Computed values

r²SCAN+rVV10 gives initially bare Si(100), with buckled dimers (p(2×2)), after adsorbing 0.8 HBr per nm² (1.18 nm² cell) (remark: from a provisional projection) a mean ICOHP of the intact back bonds to Si before the modification (surface Si bonded to 1 Br of the added atoms) of -5.75 eV and a mean ICOHP of the intact back bonds to Si after the modification (surface Si bonded to 1 Br of the added atoms) of -5.27 eV.